{"compound": "orthorhombic perovskite BaHfS3", "method": "r2SCAN+rVV10", "formation energy [eV per atom]": -2.16}
{"compound": "Pt2Si", "space_group": "P-62m", "method": "DFT-r2SCAN", "net magnetic moment [μB per atom]": 0.00}
{"compound": "Tl2CaHfS4", "space_group": "C2/c", "method": "DFT-HSE06", "calculated least direct gap [eV]": 2.19}
{"compound": "SrGa2P2", "space_group": "P6_3/mmc", "method": "DFT-r2SCAN", "net magnetic moment [μB per atom]": 0.00}
{"compound": "RhCuBe2", "space_group": "P4/mmm", "method": "r2SCAN, from the Fermi surface", "mean plasma frequency [eV]": 6.69}
{"compound": "K3(NO2)2I", "space_group": "C2/m", "system": "element: O", "method": "the Bethe-Salpeter equation for an X-ray absorption spectrum (on r2SCAN's bands)", "cross-section at the first peak of the O K edge by the Bethe-Salpeter equation [Mb]": 2.998}
{"compound": "NaAgRh2O4", "space_group": "P2/m", "method": "DFT-HSE06", "calculated band gap [eV]": 2.20}
{"compound": "PON", "space_group": "P1", "method": "DFT-r2SCAN", "volume [Å³ per atom]": 12.5}